AgPO3 (silver metaphosphate) [P21/c], oxygen vacancy defect (VO), site 4e at 0.38 0.73 0.06, in the growth that favours it most
functional: r²SCAN with HSE06 band edges
remark: further charges may be stable
midgap formation energy: 1.39 eV

Hg2CdZnS4 [I-42m], N on S's site, in the growth that favours it most
functional: r²SCAN with HSE06 band edges
remark: further charges may be stable
midgap formation energy: 3.98 eV